Simulation summary

- a shorted capacitor of monoclinic (P21/c) HfO2 (001) between Ti-ended TiN(111) electrodes, 8 cation planes thick, clamped to the polar phase's lattice, twofold axis a along the polar phase's long axis, rock-salt TiN strained to fit the film, abrupt single-domain model: LDA on r2SCAN+rVV10 geometries (remark: not checked against measurements) relative energy E_rel (reference: same electrode/film/electrode stack with a polar film) -3 meV per formula unit, part of the energy relative to the polar capacitor that comes from the two interfaces and the field 0.42 J/m²
- a shorted capacitor of tetragonal (P42/nmc) ZrO2 (100) between Ti-ended TiN(111) electrodes, 8 cation planes thick, clamped to the polar phase's lattice, pseudocubic indices, fourfold axis in the plane along the polar phase's long axis, rock-salt TiN strained to fit the film, abrupt single-domain model: spin-polarized r2SCAN+rVV10 on geometries relaxed without spin (remark: not checked against measurements) relative energy E_rel (reference: same electrode/film/electrode stack with a polar film) -4 meV per formula unit
- short-circuited Ru(0001)/Hf0.5Zr0.5O2(001)/Ru(0001) capacitor with a monoclinic (P21/c) film, 8 cation planes thick, ordered alloy, clamped to the polar phase's lattice, twofold axis a along the polar phase's long axis, hcp Ru strained to fit the film, abrupt single-domain model: LDA on r2SCAN+rVV10 geometries (remark: not checked against measurements; the electrode is strained by up to 5.9%) relative energy E_rel (reference: same electrode/film/electrode stack with a polar film) -26 meV per formula unit, part of the energy relative to the polar capacitor that comes from the two interfaces and the field 0.15 J/m²
- (100)-oriented t-ZrO2 (P42/nmc) between two tungsten (110) electrodes shorted together, 8 cation planes thick, clamped to the polar phase's lattice, pseudocubic indices, fourfold axis in the plane along the polar phase's long axis, bcc W strained to fit the film, abrupt single-domain model: PBEsol with a finer k-mesh on r2SCAN+rVV10 geometries (remark: not checked against measurements) relative energy E_rel (reference: same electrode/film/electrode stack with a polar film) 45 meV per formula unit
- short-circuited Ru(0001)/ZrO2(001)/Ru(0001) capacitor with a monoclinic (P21/c) film, 8 cation planes thick, clamped to the polar phase's lattice, twofold axis a along the polar phase's long axis, hcp Ru strained to fit the film, abrupt single-domain model: PBEsol with a finer k-mesh on r2SCAN+rVV10 geometries (remark: not checked against measurements; the electrode is strained by up to 5.5%) relative energy E_rel (reference: same electrode/film/electrode stack with a polar film) -41 meV per formula unit
- a shorted capacitor of tetragonal (P42/nmc) HfO2 (100) between W(110) electrodes, 8 cation planes thick, clamped to the polar phase's lattice, pseudocubic indices, fourfold axis in the plane along the polar phase's long axis, bcc W strained to fit the film, abrupt single-domain model: LDA on r2SCAN+rVV10 geometries (remark: not checked against measurements) relative energy E_rel (reference: same electrode/film/electrode stack with a polar film) 72 meV per formula unit, part of the energy relative to the polar capacitor that comes from the two interfaces and the field -0.09 J/m²
- short-circuited Mo(110)/ZrO2(001)/Mo(110) capacitor with a monoclinic (P21/c) film, 8 cation planes thick, clamped to the polar phase's lattice, twofold axis a along the polar phase's long axis, bcc Mo strained to fit the film, abrupt single-domain model: RPBE on r2SCAN+rVV10 geometries (remark: not checked against measurements) relative energy E_rel (reference: same electrode/film/electrode stack with a polar film) -67 meV per formula unit, part of the energy relative to the polar capacitor that comes from the two interfaces and the field 0.03 J/m²
- a shorted capacitor of monoclinic (P21/c) HfO2 (001) between Mo(110) electrodes, 8 cation planes thick, clamped to the polar phase's lattice, twofold axis a along the polar phase's long axis, bcc Mo strained to fit the film, abrupt single-domain model: PBEsol on r2SCAN+rVV10 geometries (remark: not checked against measurements) relative energy E_rel (reference: same electrode/film/electrode stack with a polar film) -26 meV per formula unit, part of the energy relative to the polar capacitor that comes from the two interfaces and the field 0.27 J/m²